Calculated properties

CdTlFBr$_{2}$ [P2$_{1}$/m]
functional: rVV10
wavenumber of the lowest-lying optical phonon at the Brillouin zone centre (negative if imaginary): 34.51 cm^-1

Ta3NbCo2 [Fmm2]
functional: r2SCAN meta-GGA
wavenumber of the lowest-lying optical phonon at the Brillouin zone centre (negative if imaginary): 96.90 cm^-1

Ag2WS4 [I-42m], on the lattice of Ag2WSe4
functional: r2SCAN+rVV10
wavenumber of the lowest-lying optical phonon at the Brillouin zone centre (negative if imaginary): 45.65 cm^-1

GaAlP2 [P-4m2], at 4.5 GPa
functional: r2SCAN meta-GGA
wavenumber of the lowest-lying optical phonon at the Brillouin zone centre (negative if imaginary): 120.2 cm^-1
direction-averaged lattice contribution to the thermal conductivity at 300 K: 62.46 W/m-K
κ$_{L}$ perpendicular to c at 300 K: 66.54 W/m-K
lattice thermal conductivity in the c direction at 300 K: 54.31 W/m-K
mean κ$_{lat}$ of the monoisotopic crystal at T = 300 K: 64.15 W/m-K

titanium vanadium germanide (TiVGe$_{4}$) [F222]
functional: DFT (PBEsol)
wavenumber of the lowest-lying optical phonon at the Brillouin zone centre (negative if imaginary): 90.10 cm^-1
λ$_{e}$-ph: 0.285
electron mean free path at 300 K: 9.322 nm

WMo2S5Te [P3m1], +1% biaxial strain in the (0001) plane
functional: SevenNet-l3i5+D3(BJ) (machine-learned potential)
wavenumber of the lowest-lying optical phonon at the Brillouin zone centre (negative if imaginary): 17.33 cm^-1

TiY3N4 [Pm]
functional: HSE06 hybrid DFT
wavenumber of the lowest-lying optical phonon at the Brillouin zone centre (negative if imaginary): 95.97 cm^-1

niobium palladium phosphide (NbPd$_{2}$P$_{2}$) [P$\bar{3}$m1]
functional: DFT (PBEsol)
wavenumber of the lowest-lying optical phonon at the Brillouin zone centre (negative if imaginary): 120.3 cm^-1

Hg$_{2}$Cd$_{2}$STe$_{3}$ [Pmm2]
functional: DFT (PBEsol)
wavenumber of the lowest-lying optical phonon at the Brillouin zone centre (negative if imaginary): 21.42 cm^-1
direction-averaged lattice contribution to the thermal conductivity at 300 K: 1.035 W/m-K
mean κ$_{lat}$ of the monoisotopic crystal at T = 300 K: 1.039 W/m-K

intermetallic NbAg$_{4}$ [I4/m]
functional: PET-OMAD-S (machine-learned potential)
wavenumber of the lowest-lying optical phonon at the Brillouin zone centre (negative if imaginary): 117.1 cm^-1

AgInI4 [I-4], at 3 GPa
functional: PET-MAD-S 1.6 (machine-learned potential)
wavenumber of the lowest-lying optical phonon at the Brillouin zone centre (negative if imaginary): 38.32 cm^-1

Pd$_{4}$Ca$_{2}$SiGeAs$_{2}$ [Amm2]
functional: r2SCAN meta-GGA
wavenumber of the lowest-lying optical phonon at the Brillouin zone centre (negative if imaginary): 77.32 cm^-1

scandium telluride (ScTe) [P6$_{3}$/mmc]
functional: r2SCAN meta-GGA
wavenumber of the lowest-lying optical phonon at the Brillouin zone centre (negative if imaginary): 75.03 cm^-1

ZrSiC$_{2}$ [P3m1], P = 7.5 GPa
functional: r2SCAN meta-GGA
wavenumber of the lowest-lying optical phonon at the Brillouin zone centre (negative if imaginary): 174.6 cm^-1
direction-averaged lattice contribution to the thermal conductivity at 300 K: 44.17 W/m-K
κ$_{L}$ perpendicular to c at 300 K: 52.88 W/m-K
mean κ$_{lat}$ of the monoisotopic crystal at T = 300 K: 46.98 W/m-K

intermetallic ScPb [Cmcm]
functional: HISS
wavenumber of the lowest-lying optical phonon at the Brillouin zone centre (negative if imaginary): 35.36 cm^-1

strontium chloride (SrCl$_{4}$) [P$\bar{1}$]
functional: r2SCAN meta-GGA
wavenumber of the lowest-lying optical phonon at the Brillouin zone centre (negative if imaginary): 45.22 cm^-1
one-third of the trace of the high-frequency dielectric tensor: 3.237
polarization-averaged long-wavelength refractive index: 1.799

sodium lanthanum ruthenium oxide (NaLa$_{2}$RuO$_{6}$) [C2/m]
functional: r2SCAN meta-GGA
remark: not the ground state
wavenumber of the lowest-lying optical phonon at the Brillouin zone centre (negative if imaginary): 87.66 cm^-1

nickel indium fluoride (Ni$_{2}$InF$_{8}$) [C2/m], lattice fixed to that of Pd$_{2}$InF$_{8}$
functional: r2SCAN+rVV10
wavenumber of the lowest-lying optical phonon at the Brillouin zone centre (negative if imaginary): 84.12 cm^-1

ruthenium palladium nickel germanide (RuPd$_{2}$NiGe$_{2}$) [P$\bar{4}$m2], +0.5% [001] uniaxial strain
functional: HSE06 hybrid DFT
wavenumber of the lowest-lying optical phonon at the Brillouin zone centre (negative if imaginary): 81.37 cm^-1

cobalt boride (CoB) [Pnma], under biaxial strain of +1.5% in the (010) plane
functional: HSE06 hybrid DFT
wavenumber of the lowest-lying optical phonon at the Brillouin zone centre (negative if imaginary): 179.8 cm^-1

ThCdNAs [R-3m]
functional: revPBE0+SOC
wavenumber of the lowest-lying optical phonon at the Brillouin zone centre (negative if imaginary): 64.12 cm^-1

Hg$_{3}$BeS$_{2}$Te$_{2}$ [R3m], lattice fixed to that of BeCd$_{3}$S$_{2}$Te$_{2}$
functional: PET-OMat-S (machine-learned potential)
wavenumber of the lowest-lying optical phonon at the Brillouin zone centre (negative if imaginary): 12.11 cm^-1

intermetallic Ta$_{3}$Mo$_{5}$ [C2]
functional: PET-OMAD-S (machine-learned potential)
wavenumber of the lowest-lying optical phonon at the Brillouin zone centre (negative if imaginary): 129.2 cm^-1

intermetallic MgScHf [P3m1]
functional: r2SCAN meta-GGA
wavenumber of the lowest-lying optical phonon at the Brillouin zone centre (negative if imaginary): 99.30 cm^-1